Computed values

pair of bare W(110) and, as its reference, amorphous SiO$_{2}$ with 4.1 OH/nm², initial uptake of Hf(NO3)4 after the inhibitor acetylacetone (enol) (100 Pa; a layer with a one-molecule gap in each cell wherever it stays), precursor gas at 10 Pa; transition-state theory on r²SCAN+rVV10 (no better than guessing on published processes) (remark: this method missed its lab check on sticking probabilities; first steps on ideal surfaces, not a film's selectivity; one patch of a glass that a learned potential made; the limits are for a further step that takes 1 s or no time; the slab has a lower form; this approach missed its lab check on selectivity; uptake on W(110) may be too high); lower limit of log10 of the uptake rate on W(110) over that on SiO2 (150 °C): 0.0; upper limit of log10 of the uptake rate on W(110) over that on SiO2 (150 °C): 1.8